First-principles data

| crystal | system | theory | remark | isotropic ¹⁷O hyperfine coupling [MHz] | principal ¹⁷O hyperfine value (smallest in size) [MHz] | principal ¹⁷O hyperfine value (middle in size) [MHz] | principal ¹⁷O hyperfine value (largest in size) [MHz] |
|---|---|---|---|---|---|---|---|
| amorphous InGaZnO4 of low density (4.75 g/cm³) | O atom (neighbours Ga at 1.85 Å (which has 3 O), Ga at 1.88 Å (4 O), In at 2.16 Å (5 O); 3.07 Å from the defect) at an O vacancy (charge +1; the missing O was bonded to 1 In and 2 Ga; nearest metals Ga at 1.9 Å, In at 2.2 Å, Ga at 2.6 Å, Zn at 3.2 Å and Zn at 3.3 Å) | HSE06 on r2SCAN geometries | not checked against measurements; a learned potential made the glass; this form is never the stable one in HSE06 | -65.2 | -56.6 | -57.0 | -82.0 |